[PBEsol] ZrRuCo₄ (F-43m, #216), (001) in-plane biaxial strain of -2% (remark: doubtful): strain energy Es = 10.86 meV per atom